Simulation summary

Within PET-OMat-S (machine-learned potential), an ultrathin sheet of ordered Ta0.25Nb0.75S2 is found to have a formation energy of -1.04 eV/atom.